Within r2SCAN ΔSCF on r2SCAN+rVV10 geometries, a surface Cu atom (bonded to 8 Cu, and to Cl of the adsorbate; 0.1 Å above the adsorbate-free surface's top heavy atom; one of 2 alike) beside intact adsorbed BCl3 on uncovered (100) face of copper (areal coverage of 0.99 per square nanometer) (remark: its lab check passed, but had no case like this) is found to have a binding energy of the Cu 2p3/2 photoemission line (zero at the Fermi level, calibrated using one measured line) of 932.52 eV, a XPS chemical shift of Cu 2p3/2 from the substrate component of -0.28 eV, a Cu 2p3/2 BE shift from the substrate line (initial-state part only) of -0.60 eV and a final-state contribution to the Cu 2p3/2 core-level shift relative to the substrate peak of 0.32 eV.

Within PW6B95-D3(BJ)//ωB97X-D3(BJ), gaseous Ru(NH2)2Cl2 is found to have a relative energy of the triplet state (singlet taken as zero) of 32.4 kJ mol⁻¹.

Within RPBE//rev-vdW-DF2, atomic H adsorbed on Rh(211) precovered with 2.8 CH2CHCH2 per nm² (1.07 nm² cell) (remark: the same calculation in rev-vdW-DF2 missed its lab check on clean surfaces) is found to have a formation energy E_f with respect to gaseous H2 of -0.26 eV and a change in adsorbate binding energy from the clean surface (positive = weakened, negative = strengthened) of 0.17 eV.

Within ωB97M-V//PBE0-D3(BJ), the gas-phase reaction ZrI4 + NH3 → ZrI3(NH2) + HI (remark: not checked against measurements) is found to have a reaction free energy at 500 K and 1 bar of 40 kJ mol⁻¹ and a reaction free energy at 700 K and 1 bar of 31 kJ mol⁻¹.

Within RPBE//rev-vdW-DF2, Al(CH3)2 adsorbed on Al-terminated RuAl(100) precovered with 1.9 chd per nm² (1.61 nm² cell, chd: 1,3-cyclohexadiene) (remark: the same calculation in rev-vdW-DF2 missed its lab check on clean surfaces; the program warned about an electronic state) is found to have a ΔEf (vs. Al(s), CH4(g), H2(g)) of 1.61 eV.

Within HSE, a cobalt-for-aluminum substitution in Al2SbAs (P-4m2) (alloy with ordered site occupancies) is found to have a nearest-neighbour distance dNN of Co (neighbour: As), charge 0 of 2.44 Å, an off-center displacement of Co (charge state 0) of 0.09 Å, a nearest-neighbour distance dNN of Co (neighbour: As), charge -1 of 2.46 Å and an off-center displacement of Co (charge state -1) of 0.05 Å.

Within r²SCAN, an O atom (bonded to 3 Ga at 1.84 to 1.91 Å) in amorphous In-Ga-Zn oxide (In:Ga:Zn = 1:4:1) (defect-free, quenched sample 5) (remark: such values missed their lab check; a learned potential made the glass) is found to have a ¹⁷O quadrupolar coupling constant C_Q of 6.11 MHz and a quadrupole asymmetry parameter η of 0.23.

An O atom (bonded to 2 In and 2 Zn; 2.95 Å from the defect) at an O vacancy (charge +2; the missing O was bonded to 3 In and 1 Zn; nearest metals In at 2.2 Å, In at 2.4 Å, Zn at 2.7 Å, In at 2.7 Å and Zn at 2.9 Å) in amorphous multicomponent oxide with In, Ga and Zn cations in a mole ratio of 3:1:1 was studied in HSE06 on r2SCAN geometries (remark: such values missed their lab check; a learned potential made the glass), where its ¹⁷O quadrupolar coupling constant C_Q equals 3.44 MHz.

The reaction Mg-O + HF → Mg-F + H-O of one molecule with one Mg-O bond in a-MgAl2O4 (reacting Mg–O bond of 1.96 Å, one selected for a low-lying TS, attacked Mg 5-fold coordinated by O, leaving O with 2 Al and 1 Mg neighbours at 109° and 133° to the bond, product state) was studied in r2SCAN+rVV10 (remark: a learned potential made the glass; other bonds change too; the attacked bond doesn't fully break), where its r(Mg_attacked–O_leaving) equals 2.14 Å, its Mg(attacked)–F(molecule) distance equals 2.03 Å, its distance between the F of the molecule and the transferred H equals 2.25 Å and its separation between the departing oxygen and the hydrogen being transferred equals 0.98 Å.

An O atom (neighbours Zn at 2.01 Å (which has 4 O), Zn at 2.03 Å (5 O), In at 2.05 Å (4 O), In at 2.25 Å (4 O); 2.44 Å from the defect) at an O vacancy (charge 0; the missing O was bonded to 4 In; nearest metals In at 1.7 Å, In at 1.8 Å, In at 2.5 Å, Zn at 2.9 Å and In at 2.9 Å) in amorphous In-Zn-O with In:Zn = 1:2 (broadening of 1 eV, energy axis shifted so the ZnO peak matches experiment) was studied in r2SCAN with a full core hole (remark: such values missed their lab check; a learned potential made the glass; includes a lasting rearrangement of the glass), where its O K-edge onset energy (σ = 0.25 Mb) equals 531.08 eV, its center of gravity of the O K-edge absorption from 528 to 548 eV equals 538.62 eV, its location of the 1st of 4 maxima in the O K-edge absorption cross-section equals 532.0 eV, its energy of the 2nd of 4 maxima in the oxygen K-edge X-ray absorption spectrum equals 534.5 eV, its position of the 3rd of 4 oxygen K-edge X-ray absorption peaks equals 537.6 eV and its energy of the 4th of 4 peaks in the oxygen K-edge X-ray absorption spectrum equals 541.6 eV.

Within HSE06 at r2SCAN's lattice, the indium-boron pair (In_{Ga}–B_{Ga}) in wurtzite GaN (q = +1, point group C1) is found to have an average distance between the defect B atom and 3 neighboring N atoms of 1.522 Å.

A gallium-for-phosphorus substitution in cubic InP (F-43m) (charge 0, spin 1, about C3v symmetry, nucleus: In with 4 P at 2.56 Å, 4.92 Å from the atom with the most spin, mean of 3 alike) was studied in DD-PBE0 on HSE06 geometries (remark: the ground state is unsure), where its integrated spin magnetization in the atom's Voronoi volume equals -0.001 electrons.

Within r²SCAN, the Σ3 (111)[1-10] symmetric tilt grain boundary in fcc Au (pulled along its normal at 0 K with the lateral lattice held, 12-site bicrystal 2.9 Å across at its narrowest with boundaries 14 Å apart, 450 eV cutoff, strain counted from the clean bicrystal's length) (remark: a rearranged structure's, as it gave way in part first, so it may depend much on the loading steps) is found to have a d(Au–Au) of the most-stretched pair at the stress maximum of 4.24 Å, a largest pore radius at the highest stress, measured to nuclear positions of 2.2 Å and a largest lateral slip between neighbouring atoms at the highest stress of 1.8 Å.

the aqueous equilibrium [Pd(C3H2O4)(H2O)2] + C3H2O4²⁻ ⇌ [Pd(C3H2O4)2]²⁻ + 2 H2O (ligand, in any protonation state: malonate) was studied in ωB97M-V/C-PCM//B3LYP-D4 with no outer waters (remark: the same calculation in ωB97M-V/SMD missed its lab check), where its log10 K_assoc at T = 25 °C equals 22.2.

Within GGA-PBEsol, Co (P6_3/mmc) (under uniaxial tension along [10-10], all other stress components relaxed) (remark: past the first instability in PBEsol) is found to have a lateral strain normal to both the tensile axis and [-12-10] at 27.5% elongation of -8.4 % and a lateral strain normal to both the tensile axis and [-12-10] at 30% elongation of -9.6 %.

the decomposition of surface-bound IrF6 to surface-bound IrF5 and F on Ir(211) with 5.5 coadsorbed H atoms per nm² (simulation cell of 1.09 nm² in the surface plane) was studied in harmonic transition-state theory on rev-vdW-DF2 (remark: this method missed its lab check on clean surfaces' barriers; may be too fast, as any rise to the separated fragments isn't counted), where its log10 of the rate constant of the forward reaction in s⁻¹ at 200 °C equals 9.9, its log10 of the rate constant of the forward reaction in s⁻¹ at 300 °C equals 10.4, its log10 of the rate constant of the forward reaction in s⁻¹ at 400 °C equals 10.7 and its log10 of the reactive sticking probability at 300 °C, assuming no blocking by the layer equals 0.0.

A molybdenum-for-zirconium substitution in monoclinic ZrO2 (charge -1, spin 3/2, about C1 symmetry, nucleus: Zr with 7 O at 2.06 to 2.27 Å, 3.18 Å from the atom with the most spin) was studied in HSE (remark: hardly checked against measurements for such a metal; the isotropic part is numerically unsure by about 3 MHz; the isotropic part lacks core polarization), where its ⁹¹Zr Fermi contact term A_iso equals -4.21 MHz.

the reaction Ta(NH2)Cp2* + H* → Ta(NH2)(Cp)* + CpH* on N-terminated ε-TaN(10-11) was studied in harmonic transition-state theory on r2SCAN+rVV10//rev-vdW-DF2 (remark: the same calculation in rev-vdW-DF2 missed its lab check on barriers; only an estimate, as no saddle converged), where its log10 of the forward rate constant in site⁻¹ s⁻¹ at 200 °C and unit coverages equals -8.1, its log10 of the forward rate constant in site⁻¹ s⁻¹ at 300 °C and unit coverages equals -4.4, its log10 of the forward rate constant in site⁻¹ s⁻¹ at 400 °C and unit coverages equals -1.8 and its log10 of the reverse reaction rate per site in s⁻¹ at unit coverages and 300 °C equals -8.2.

A bismuth-for-sulfur substitution in zinc blende CdS (F-43m) was studied in r2SCAN with HSE06 band edges (remark: this method missed its lab check on levels), where its zero-phonon line for hole capture in charge state -1 equals 1.58 eV, its dFC (hole capture, initial charge state -1) equals 0.33 eV, its avg. phonon energy (h⁺ capture at q = -1) equals 21 meV, its Huang–Rhys factor S (lower bound, hole capture, q = -1) equals 15.4, its crossing-point barrier for nonradiative multiphonon hole capture by the center in charge state -1 equals 1.19 eV and its spectral width of the emission at T = 300 K (h⁺ capture, initial q = -1) equals 0.32 eV.

Within LC-ωPBE-D3(BJ)/SMD//B3LYP-D4 with no outer waters, the aqueous conversion of [Co(C2H2N3)(C2H3N3)(H2O)4]⁺ (octahedral, quartet, ligand bound by 2 ring N, protonated at ring N) to [Co(C2H3N3)2(OH)(H2O)]⁺ (tetrahedral, quartet, ligand bound by 2 ring N, protonated at ring N ×2) (balanced by liquid water; ligand, in any protonation state: 1,2,4-triazole) (remark: not checked against measurements) is found to have a ΔG°(25 °C) of 1.0 kJ mol⁻¹.

Within DD-r2SCAN, the tin-sulfur pair (Sn_{Si}–S_{O}) in quartz (SiO2) (P3_221) (total magnetization (μB): 1 for q = +3, 0 for q = +2, metastable minimum for q = +3) (remark: it has rearranged away from the named sites; one charge is never the lowest (negative U); an unsure charge correction; such values missed their lab check) is found to have an Eem^vert (e⁻ capture, initial q = +3) of 7.41 eV, a vertical defect-to-conduction-band transition energy, initial charge +2 of 10.09 eV, a classical (Franck-Condon) emission energy for radiative hole capture at charge +2 of 0.49 eV and an E_abs for hole photoemission to the valence band from q = +3 (vertical) of 3.18 eV.

Within rev-vdW-DF2//r2SCAN+rVV10, the reaction N-SiH2(NEt2)* + NH3 + NH3 → N-SiH2(NH2)* + HNEt2 + NH3 (co-reactant's ligand exchange; following N-H* + SiH2(NEt2)2 → N-SiH2(NEt2)* + HNEt2; the grafted Si is bonded to one NH of the surface) on β-Si3N4(0001) terminated with 6.0 NH2 and 6.0 NH groups per nm² (periodic cell with a 1.50 nm² cross section) (remark: r2SCAN+rVV10 missed its lab check on barriers) is found to have an activation energy Ea measured from the adsorbed state of 1.13 eV, a transition state energy ETS referenced to the non-interacting reactants of 0.47 eV and a backward activation energy from the adsorbed product complex of 1.05 eV.

Within harmonic transition-state theory on RPBE//rev-vdW-DF2, the surface reaction AlH(CH3)* → Al(CH3)* + H* on aluminum-terminated D023-ZrAl3(110) is found to have a log10 of the rate constant of the forward reaction in s⁻¹ at 200 °C of 11.4, a log10 of the rate constant of the forward reaction in s⁻¹ at 300 °C of 11.9, a log10 of the rate constant of the forward reaction in s⁻¹ at 400 °C of 12.2 and a log10 of the reverse reaction rate per site in s⁻¹ at unit coverages and 300 °C of 11.8.

the reaction CCHNH* → CCHN* + H* on Co/Si-terminated CoSi2(110) was studied in RPBE//rev-vdW-DF2, where its reaction barrier measured from the adsorbed reactant equals 1.28 eV.